DFT results

an unsupported 3-cation-layer (011) slab cleaved from ferroelectric o-HfO₂ (Pca21) (polar axis along c, clean surfaces, labeled by the as-cut polarization) was studied in LDA on r²SCAN+rVV10 geometries (remark: not checked against measurements; the film left that phase as it relaxed, and what it became depends on the search), where its surface excess energy per unit area relative to the parent crystal, averaged over both sides equals 1.742 J m⁻², its energy difference E − Em (m: bulk monoclinic P21/c phase) equals 1394.7 meV per cation and its E_vac at the face with positive polarisation charge referenced to E_vac at the face with negative polarisation charge equals -1.34 eV. an unsupported 6-cation-layer (001) slab cleaved from ferroelectric o-Hf₀.₅Zr₀.₅O₂ (Pca21) (polar axis c, Hf and Zr in alternate planes, with 1 × (O added as a peroxide) on each face per 26 Å² cell, faces named by its polarization as cut) was studied in LDA on r²SCAN+rVV10 geometries (remark: not checked against measurements; the film left that phase as it relaxed, and what it became depends on the search), where its surface excess energy per unit area relative to the parent crystal and gaseous O₂ at 0 K, averaged over both sides equals 1.547 J m⁻², its ΔE vs. bulk m-phase (P21/c) and free O₂ at 0 K equals 469.4 meV per cation and its E_vac at the face with positive polarisation charge referenced to E_vac at the face with negative polarisation charge equals 0.00 eV. a free-standing (100) film of 4 cation layers cut from tetragonal (P42/nmc) ZrO2 (indexed on a 3.6 × 3.6 × 5.2 Å cell, bare) was studied in LDA on r²SCAN+rVV10 geometries (remark: not checked against measurements; the film left that phase as it relaxed, and what it became depends on the search), where its surface excess energy per unit area relative to the parent crystal, averaged over both sides equals 1.325 J m⁻², its energy difference E − Em (m: bulk monoclinic P21/c phase) equals 828.5 meV per cation and its abs. face-to-face vacuum-level offset equals 0.00 eV.